Formula; Symmetry; Case; Method; Remark; Result
elemental silicon; -; substitutional Au, total spin moment of 2 μB in the +1 charge state and 1 μB in the 0 charge state; r²SCAN; "the spin is unsure; a lower electronic state was found; such barriers missed their lab check, and real ones can be far lower"; Marcus-theory energy barrier to hole capture, initial charge 0 0.01 eV
orthorhombic hafnium dioxide; Pca2_1, No. 29; Ta at the Hf position, total spin moment of 0 μB in the +1 charge state and 1 μB in the 0 charge state; r²SCAN; such barriers missed their lab check, and real ones can be far lower; nonradiative electron capture barrier in the Marcus approximation, charge state +1 before capture 0.01 eV